DFT results

Within PET-MAD (a learned potential), the Ge atom jumping along Si(0)–Si(III)–O in Si(001)/SiO₂ interface model A (entry 2, Si–Si = 2.33 Å, Si–O–Si = 124°) at strain ε = +0.6% is found to have a site energy difference (final site minus initial site) of 0.620 eV and a migration barrier of 1.27 eV.
Within PET-MAD (a learned potential, free layers: 2, layers: 4), O2 on a monolayer of Au on Nb(110) at +8% strain, bare is found to have an O₂ dissociation energy barrier ΔE‡ of 0.00 eV and a dissociative adsorption energy of O₂ of -7.56 eV.
a Σ9(114) grain boundary in Cu with S in hole 3 and its roomy atom taken out and its tight atom taken out was studied in PET-MAD (a learned potential), where its grain boundary segregation energy per defect equals -0.76 eV and its excess volume equals 0.827 Å.
oxygen on the (111) face of nickel subjected to +4% strain was studied in the mean of r2SCAN and BEEF-vdW, where its adsorption energy of atomic oxygen at 1/4 monolayer coverage equals -2.55 eV, its O adsorption energy (θ = 1/4 → 1/2 ML) equals -1.76 eV and its surface–subsurface layer swap energy with adsorbed O equals 0.00 eV per atom.
atomic oxygen on the Ir(111) surface was studied in BEEF-vdW (VASP, free layers: 2, layers: 4), where its adsorption energy of atomic oxygen at 1/4 monolayer coverage equals -1.50 eV, its O adsorption energy (θ = 1/4 → 1/2 ML) equals -1.21 eV, its oxygen adsorption energy for the coverage step from 1/2 to 1 ML equals -0.291 eV and its adsorption-induced work-function shift ΔΦ at θ = 1/4 ML equals 0.17 eV.
Within r2SCAN (CP2K, on a learned potential's structure, mesh: 2), Si migration along the Si⁰–Si²⁺–O path at the Si(001)/SiO₂ interface under +0.3% strain (model A, entry 4, Si–Si = 2.37 Å, ∠Si–O–Si = 126°) is found to have a formation energy E_f relative to the atom in bulk crystalline Si of 4.24 eV and a migration barrier of 0.234 eV.
the Σ11(332) W GB co-doped with H at the large-volume substitutional site and O at interstitial position 3 was studied in r2SCAN (VASP, on a learned potential's structure, coarse mesh), where its grain boundary segregation energy per defect equals -1.29 eV and its grain boundary formation energy equals 0.8 J m⁻².
Within PET-MAD (a learned potential), adsorbed oxygen on a single-layer Re skin on Mo(110) is found to have an adsorption energy of atomic oxygen at 1/4 monolayer coverage of -4.15 eV, an O adsorption energy (θ = 1/4 → 1/2 ML) of -4.11 eV, an oxygen adsorption energy for the coverage step from 1/2 to 1 ML of -3.53 eV and a perpendicular O vibrational frequency at 1/4 ML of 480 cm^-1.